Calculations on grain boundary diffusion of Cl along the Σ5 (210)[001] symmetric tilt grain boundary in fcc Ag with RPBE (remark: the same calculation in r2SCAN missed its lab check; may depend on the cell's width) yield a migration barrier of the Cl interstitial or interstitialcy (along [1-20]) of 0.37 eV.
Calculations on Cl diffusion along the coherent interface of Ir(111) with Ru(0001) (matched at 1:1 surface cells, rotated by 0°, Ru strained by 0.5% and 0.5%) with r2SCAN meta-GGA (remark: this method missed its lab check; an idealized interface; the defect probably lies lower away from the interface) yield a migration barrier of the Cl interstitial or interstitialcy (along [-101]) of 1.11 eV and a migration barrier of the Cl interstitial or interstitialcy (along [1-21]) of 1.11 eV.